Calculated properties

According to r2SCAN, P replacing As (next to 6 Cr and 3 Pd) in PdCrAs in P-62m (dopant: P, 16.7%) has an electronic density of states near the Fermi level (within about 0.4 eV) of 0.233 states/eV per atom, a spin polarisation near the Fermi level of 18.25 %, a M_tot per cell of 18.9 μB and a maximum atom-resolved spin moment of 3.168 μB.
According to LDA, Cr replacing Ge (site 2 of 2) in alpha-Ge3N4 (on 1 of 12 sublattice sites) (remark: doubtful: it includes the strain energy of another functional's geometry) has a substitution energy E_sub of 0.60 eV.